Computed values

Crystal	Space group	System	Method	Remark	Result	lab value
tetragonal RhGa₅(211) slab	I4/mcm	-	DFT (r2SCAN)	-	γ_surf 0.94 J/m^2	-
monoclinic MgNiMnF₆(021) slab	P2₁/c	-	r2SCAN+U	-	γ_surf 0.74 J/m^2	-
tetragonal Co₄Si₃O₁₂(001) slab	I4̄2d	ISPIN = 1	DFT (r2SCAN)	may be polar	γ_surf 1.63 J/m^2	-
Ba3Co2F12	Pn-3m	-	hybrid DFT (HSE06)	-	calculated E_g^dir 5.38 eV; calculated E_gap with SO coupling 5.34 eV	-
monoclinic V₂Mo₃O₁₄	Pc	-	r2SCAN+U	-	net magnetic moment μ 0.00 μ_B/atom	-
Ge3N4	I-43d	-	DFT (r2SCAN)	-	direction-averaged CLTE at 300 K (full QHA with r2SCAN) 2.7 ppm/°C; r²SCAN fraction of the positive part of CTE(300 K) compensated by modes with γ_i < 0 2 %	-
monoclinic CuMo₂O₇	P2/c	-	r2SCAN+U	-	density ρ 4.00 g cm⁻³; energy above the convex hull of competing phases 58 meV atom⁻¹	-
Mg3GaN	Pm-3m	spin-orbit: if heavy	phonons alone in r2SCAN, at 300 K	-	resistivity due to phonon scattering at 300 K, calculated with the r2SCAN functional and any correction for spin-orbit interaction 13.31 μΩ cm; electronic mean free path ℓ at T = 300 K from r²SCAN, with any spin–orbit coupling correction included 12.8 nm	-
monoclinic V₅ReH₃	Cm	-	DFT (r2SCAN)	-	net magnetic moment μ 0.00 μ_B/atom	-
tetragonal Pd₅CuZnH₃	I4mm	-	r2SCAN+rVV10	-	density ρ 10.48 g cm⁻³; energy above the convex hull of competing phases 31 meV atom⁻¹; atomisation energy per atom 3.71 eV/atom; D(E_F) 0.20 per eV per atom	-
AuSbTe	P-1	-	r2SCAN+rVV10	-	modulus of rigidity (G) 22 GPa; E-modulus 54 GPa	-
β-V2O5	P21/m	temperature: 900, bands: hse06, carriers: electrons, doping: 19	AMSET without the carriers' screening of phonons (r2SCAN's bands fitted to HSE06's, with spin-orbit coupling)	-	n-type Seebeck coefficient S (10¹⁹ cm⁻³, 900 K, AMSET) -477 uV/K; peak n-type thermoelectric power factor S²σ at 900 K from AMSET 4.5 μW/(cm K²); maximum n-type power factor along the best axis at 900 K (AMSET) 9.9 μW/(cm K²); AMSET peak σS² along the most favourable axis divided by σS² along the least favourable axis at equal n-type doping and 900 K 265.3; peak dimensionless figure of merit for electron carriers at 900 K with an assumed phonon thermal conductivity κ_ph 0.35	-
Cu4ZrSe4	R3m	-	hybrid DFT (HSE06)	-	calculated E_g^dir 1.02 eV; density ρ 5.60 g cm⁻³; energy above the convex hull of competing phases 20 meV atom⁻¹	-
cubic BAs	F4̄3m	temperature: 300	r2SCAN+rVV10	-	c-axis κ_lat at 300 K from first-principles Boltzmann transport (r²SCAN) 1424.94 W m-1 K-1	thermal conductivity 1300 W/(m K) (zincblende, single crystal, 298 K)
monoclinic GaGe₂Si₄As	C2/m	-	DFT (r2SCAN)	-	net magnetic moment μ 0.00 μ_B/atom	-
K4Cu3O2(BO3)	P21/m	-	r2SCAN+U	-	calculated E_g^dir 2.27 eV	-
cubic NiS	P2₁3	-	DFT (r2SCAN)	-	density ρ 4.95 g cm⁻³; energy above the convex hull of competing phases 81 meV atom⁻¹; atomisation energy per atom 4.21 eV/atom; D(E_F) 0.70 per eV per atom	NiS (millerite, R3m): density 5.5 g/cm³ (given as specific gravity); NiS (phase not stated): cohesive energy 797 kJ/mol (heats of formation)
Sr7LaBi6Br2	Fm-3m	-	r2SCAN+rVV10, from the optical spectrum	-	intraband plasma frequency 2.26 eV	-
HgGaAsBr2	Fddd	-	r2SCAN+rVV10	-	calculated electronic band gap 1.76 eV	-
cubic IrPS	P2₁3	-	r2SCAN+rVV10	-	bulk modulus B_0 210 GPa	-
tetragonal Li₅SiSb₄(110) slab	P4/m	-	DFT (r2SCAN)	-	γ_surf 0.37 J/m^2	-
monoclinic BaPbV₂O₇	Cc	-	r2SCAN+rVV10	-	volume 15.0 A^3/atom	-
rhombohedral Bi2Te3	R-3m	-	r2SCAN+rVV10	-	E_f -0.27 eV/atom	formation enthalpy -77.4 kJ/mol (298 K)
cubic Ho₆MgFeNi₈Sb₈	F4̄3m	-	DFT (r2SCAN)	-	density ρ 8.64 g cm⁻³; energy above the convex hull of competing phases 54 meV atom⁻¹; D(E_F) 0.19 per eV per atom	-